Computed values

According to r2SCAN+rVV10 on rev-vdW-DF2 geometries, an ordered monolayer of the phosphonic acid C12H11O3P (R-PO(OH)2 → RPO3H* + ½ H2, R = biphenyl-4-yl) on pristine (110) facet of Ta (grafting density 4.35 molecules/nm², 2 per simulation cell) (remark: not checked against measurements) has a monolayer formation energy per molecule from the uncoated substrate and the vapor (negative values favorable) of -3.79 eV and a WF of the uncoated surface of 5.00 eV. At the BEEF-vdW on rev-vdW-DF2 geometries level, an ordered monolayer of the amine C6H7N (R-NH2 → RNH2*, R = phenyl) on pristine (111) facet of Ir (grafting density 5.24 molecules/nm², 2 per simulation cell) (remark: not checked against measurements; a thicker slab probably binds a little more strongly; not every molecule is bonded to the surface) shows a monolayer formation energy per molecule from the uncoated substrate and the vapor (negative values favorable) of -0.70 eV. At the BEEF-vdW on rev-vdW-DF2 geometries level, an ordered monolayer of the phosphonic acid C7H9O3P (R-PO(OH)2 → RPO3H* + H*, R = benzyl, H* on a surface anion) on bare (10-10)-oriented AlN surface (grafting density 4.32 molecules/nm², 2 per simulation cell) (remark: not checked against measurements; protons moved, so the layer isn't quite the equation's product; the molecules pull a cation off the surface, and may etch it) shows a monolayer formation energy per molecule from the uncoated substrate and the vapor (negative values favorable) of -5.61 eV. According to optB88-vdW on rev-vdW-DF2 geometries, an ordered monolayer of the phosphonic acid C8H19O3P (R-PO(OH)2 → RPO3H* + H*, R = octyl, H* on a surface anion) on bare (110)-oriented RuO2 surface (grafting density 5.1 molecules/nm², 2 per simulation cell) (remark: not checked against measurements; r2SCAN+rVV10's magnetism here may be an artefact; not every molecule is bonded to the surface; protons moved, so the layer isn't quite the equation's product; without spin, though the layer may be magnetic) has a monolayer formation energy per molecule from the uncoated substrate and the vapor (negative values favorable) of -3.42 eV. According to BEEF-vdW on rev-vdW-DF2 geometries, an ordered monolayer of the alcohol C12H26O (R-OH → RO* + H*, R = dodecyl, H* on a surface anion) on bare (100)-oriented MgO surface (grafting density 3.25 molecules/nm², 2 per simulation cell) (remark: not checked against measurements; protons moved, so the layer isn't quite the equation's product) has a monolayer formation energy per molecule from the uncoated substrate and the vapor (negative values favorable) of -1.26 eV. At the BEEF-vdW on rev-vdW-DF2 geometries level, an ordered monolayer of the phosphonic acid C18H39O3P (R-PO(OH)2 → RPO3H* + ½ H2, R = octadecyl) on bare W(110) (4.04 molecules per nm², 2 per cell) (remark: not checked against measurements) shows a monolayer formation energy per molecule from the uncoated substrate and the vapor (negative values favorable) of -3.43 eV and a WF of the uncoated surface of 5.07 eV. According to rev-vdW-DF2, an ordered monolayer of the phosphonic acid C10H6F17O3P (R-PO(OH)2 → RPO3H* + H*, R = 1H,1H,2H,2H-perfluorodecyl, H* on a surface anion) on bare tetragonal SrTiO3(001), SrO-ended (1.65 molecules per nm², 1 per cell) (remark: not checked against measurements; protons moved, so the layer isn't quite the equation's product) has a monolayer formation energy per molecule from the uncoated substrate and the vapor (negative values favorable) of -3.95 eV and a SAM formation energy per area vs the unfunctionalized surface and gas-phase precursor (favorable when negative) of -6.5 eV/nm². At the r2SCAN+rVV10 on rev-vdW-DF2 geometries level, an ordered monolayer of the carboxylic acid C9H18O2 (R-COOH → RCOO* + ½ H2, R = octyl) on bare (110)-oriented RuAl surface (grafting density 3.19 molecules/nm², 2 per simulation cell) (remark: not checked against measurements; r2SCAN+rVV10's magnetism here may be an artefact) shows a monolayer formation energy per molecule from the uncoated substrate and the vapor (negative values favorable) of -1.88 eV and a WF of the uncoated surface of 4.81 eV. At the rev-vdW-DF2 level, an ordered monolayer of the silanetriol C11H27NO3Si (O-H* + R-Si(OH)3 → O-Si(OH)2R* + H2O, R = 11-aminoundecyl) on OH-terminated α-Al2O3(0001) with a bridging OH density of 15.3 nm⁻² (grafting density 5.11 molecules/nm², 1 per simulation cell) (remark: not checked against measurements; the silanes aren't cross-linked) shows a monolayer formation energy per molecule from the uncoated substrate and the vapor (negative values favorable) of -0.89 eV and a SAM formation energy per area vs the unfunctionalized surface and gas-phase precursor (favorable when negative) of -4.6 eV/nm². At the r2SCAN+rVV10 on rev-vdW-DF2 geometries level, an ordered monolayer of the phosphonic acid C4H11O3P (R-PO(OH)2 → RPO3* + H2, R = butyl) on pristine (111) facet of Ag (grafting density 3.47 molecules/nm², 1 per simulation cell) (remark: not checked against measurements) shows a monolayer formation energy per molecule from the uncoated substrate and the vapor (negative values favorable) of -0.50 eV and a WF of the uncoated surface of 4.51 eV. According to r2SCAN+rVV10 on rev-vdW-DF2 geometries, an ordered monolayer of the phosphonic acid C12H27O3P (R-PO(OH)2 → RPO3H* + ½ H2, R = dodecyl) on pristine (111) facet of Ni (grafting density 3.85 molecules/nm², 1 per simulation cell) (remark: not checked against measurements) has a monolayer formation energy per molecule from the uncoated substrate and the vapor (negative values favorable) of -2.74 eV and a WF of the uncoated surface of 5.00 eV. At the r2SCAN+rVV10 on rev-vdW-DF2 geometries level, an ordered monolayer of the thiol C6H5F9S (R-SH → RS* + H*, R = 1H,1H,2H,2H-perfluorohexyl, H* on a surface anion) on bare monoclinic HfO2(001) (3.79 molecules per nm², 1 per cell) (remark: not checked against measurements; the surface may rebuild to a lower form) shows a monolayer formation energy per molecule from the uncoated substrate and the vapor (negative values favorable) of -2.29 eV.